Calculated properties

We ran PBE on goethite (HFeO2) in Pnma (+2% isotropic strain within the (010) plane) and found that its longest H bond length in the first coordination shell is 0.987 Å and its out-of-plane strain normal to (010) is -0.941 %.

When perovskite KZnF3 in Pm-3m (+2% axial strain in the [001] direction) is calculated with PBEsol, the calculated Eg^dir is 5.356 eV.

When trigonal KTlCl2 in P-3m1 is calculated with PBE, the elastic stiffness coefficient c13 is 12.74 GPa, the elastic stiffness coefficient c33 is 34.47 GPa and the elastic stiffness coefficient c44 is 9.54 GPa.

When hexagonal AlBNP in P-6m2 is calculated with PBE0, the calculated Eg^dir is 1.436 eV.

When cubic Zr2SiN4 in Fd-3m is calculated with r2SCAN, the density ρ is 5.351 g cm⁻³, the ⟨dNN⟩ is 1.937 Å, the lattice parameter a is 8.714 Å and the mean bond length between the Zr site and its 6 nearest neighbours is 2.214 Å.

We ran PBEsol on tetragonal CeCrAsS in P4/nmm and found that its calculated band-gap energy is 0.00 eV.

We ran PET-OMAD-S+D3(BJ) (machine-learned potential) on trigonal ZrSSe in P3m1 and found that its volume is 21.5 A^3/atom.

We ran PBE on a two-dimensional structure of MoSSe (isotropic in-plane strain of +2%) (remark: doubtful) and found that its electron affinity (EA) is 3.96 eV.

We ran PBE on cubic YPtBi in F-43m (-2% axial strain in the [111] direction) and found that its lowest optical-branch frequency at the BZ center (negative for an imaginary mode) is 107.4 1/cm.

We ran r2SCAN on hexagonal Cu4MgPb in P-6m2 (pressure: 10 GPa) and found that its volume is 14.0 A^3/atom.

We ran PET-OMat-S (machine-learned potential) on cubic Li3NbS4 in P-43m (+1.5% isotropic strain within the (001) plane) and found that its lowest optical-branch frequency at the BZ center (negative for an imaginary mode) is 91.06 1/cm.

We ran r2SCAN on rhombohedral KNbSe3 in R3m and found that its formation energy per atom is -0.98 eV/atom.

When PtSiCSn in P3m1 (at 6 GPa) is calculated with LDA, the electronic DOS in a window of about ±0.2 eV centered on the Fermi energy is 0.334 states/eV per atom.

When monoclinic Hf3CrN4 in C2/m is calculated with r2SCAN, the electronic DOS in a window of about ±0.2 eV centered on the Fermi energy is 0.375 states/eV per atom, the spin polarisation near the Fermi level is -3.41 % and the maximum site-projected spin moment is 1.767 μB.

We ran MACE-MPA-0+D3(BJ) (machine-learned potential) on monoclinic GaAlO3 in Cm (-1% axial strain in the [010] direction) and found that its volume is 10.0 A^3/atom.

We ran LDA on cubic Co3Fe in Pm-3m (remark: not the ground state) and found that its total magnetic moment per atom is 0.64 μ_B/atom.

When L11 NiCu (+3% axial strain in the [0001] direction) is calculated with PET-OMat-S (machine-learned potential), the volume is 11.4 A^3/atom.

We ran r2SCAN on monoclinic TaVH in Cm (-3% equibiaxial strain in (001), other strain components zero) and found that its electronic DOS in a window of about ±0.2 eV centered on the Fermi energy is 0.546 states/eV per atom and its mean carrier speed at the Fermi energy is 4.919 10⁵ m/s.

We ran GFN1-xTB (tight binding) on rhombohedral In8N7As in R3 (remark: doubtful: it relaxed to a cell whose proportions differ from the given one's by over 8%) and found that its B0 is 72 GPa.

We ran HSE06 on a two-dimensional structure of InCl3 and found that its IP is 9.13 eV.

When orthorhombic SrPbTi2O6 in Pmm2 (-2.25% isotropic strain within the (010) plane) is calculated with PBEsol (remark: doubtful), the hole eff. mass (directional harmonic avg.) is 0.787 mₑ.

We ran LDA on orthorhombic CrCoCl4 in Cmmm (pressure: 2 GPa) and found that its electronic DOS in a window of about ±0.2 eV centered on the Fermi energy is 0.690 states/eV per atom, its spin polarisation near the Fermi level is 99.99 % and its maximum site-projected spin moment is 3.005 μB.

When trigonal VMoSe3S in P3m1 is calculated with optB86b-vdW, the total magnetic moment per atom is 0.14 μ_B/atom.

We ran GW (G0W0@PBE) on hexagonal YAlO3 and found that its calculated Eg^dir is 5.953 eV.